DFT results

* MgZnTeSe in R3m: r2SCAN meta-GGA powder SHG coefficient 15.1 pm/V, maximum second-order NLO coefficient d for co-polarized fundamental and SH waves 21.6 pm/V, Miller's delta 0.134 pm/V
* tellurite (tellurium dioxide): r2SCAN+rVV10 energy above hull (E_hull) 9 meV per atom, cohesive energy per atom 3.85 eV atom⁻¹, theoretical density 5.78 g cm⁻³, formation energy E_f calculated with spin–orbit coupling (SOC) -1.093 eV atom⁻¹ [experiment: density = 5.7514 g/cm³ (tellurite, 298 K, X-ray diffraction), formation enthalpy = -77.1 kcal/mol (tellurite); TeO2 (P41212): cohesive energy = 3.57 eV per atom (heats of formation)]
* NaAcS2 in I41/amd: r2SCAN+rVV10 rms atomic displacement of sodium per Cartesian direction at 0 K 0.079 Å, rms atomic displacement of actinium per Cartesian direction at 0 K 0.033 Å, rms atomic displacement of sulfur per Cartesian direction at 0 K 0.057 Å
* Cd4SiS6 in Cc, holes in the valence band: r2SCAN with spin–orbit coupling thermoelectric power at 600 K and a carrier density of 1e+18 cm⁻³ 710 μV/K, thermoelectric power at 600 K and a carrier density of 1e+19 cm⁻³ 512 μV/K, thermoelectric power at 600 K and a carrier density of 1e+20 cm⁻³ 317 μV/K, thermoelectric power at 600 K and a carrier density of 1e+21 cm⁻³ 145 μV/K
* Sc3Cu3GeSi2 in P-62m: r2SCAN meta-GGA λ 0.12, proportion of the total e-ph coupling strength λ carried by the three lowest-lying branches 20 %, SC transition temperature (Tc) 0.00 K, superconducting critical temperature T_c (anisotropic calculation) 0.00 K, renormalized Sommerfeld coefficient γ_0(1 + λ_ep) 3.9 mJ/(K² mol of formula units), D(E_F) including both spins 0.16 per eV per atom
* SmCrS3 in Pnma, at 600 K: r2SCAN meta-GGA median group velocity v_g of the heat carriers in the direction of maximum thermal conductivity 2.0 km s⁻¹, median relaxation time of heat-carrying phonons along the highest-κ direction 2.9 ps
* Sr3Ru2O9 in P-1: r2SCAN meta-GGA formation energy -2.00 eV atom⁻¹
* Sc2Zr3Fe2 in C2/m: r2SCAN meta-GGA vibrational Helmholtz energy A_vib at 50 K 28 meV per atom, vibrational Helmholtz energy A_vib at 100 K 25 meV per atom, vibrational Helmholtz energy A_vib at 200 K 6 meV per atom, vibrational Helmholtz energy A_vib at 298 K -25 meV per atom, vibrational Helmholtz energy A_vib at 600 K -162 meV per atom, vibrational Helmholtz energy A_vib at 1000 K -402 meV per atom
* SiSeS in P21/c: HSE06 hybrid DFT high-frequency dielectric constant 4.63, refractive index (RI) 2.15, birefringence magnitude 0.336, normal-incidence reflectivity from ε_∞ 0.134, α_e 9.81 Å³ per formula unit
* GdOF in R-3m, at 600 K: r2SCAN meta-GGA Λ_median of heat-carrying phonons 10 nm, median phonon group velocity (heat-carrying modes) 2.7 km s⁻¹, median phonon scattering time for heat-carrying modes 3.8 ps
* MgTiWO6 in P-31c: r2SCAN meta-GGA (remark: has imaginary modes) high-frequency dielectric constant 4.98, refractive index (RI) 2.23, birefringence magnitude 0.502, normal-incidence reflectivity from ε_∞ 0.145, α_e 13.5 Å³ per formula unit, largest ω_LO among the polar modes 778 cm^-1
* InGeTe3 in P-31m: r2SCAN meta-GGA average high-frequency dielectric constant ε_∞ 11.80, average static dielectric constant 18.1, mean polar optical phonon energy 16 meV, average phonon energy ⟨ħω⟩ 14 meV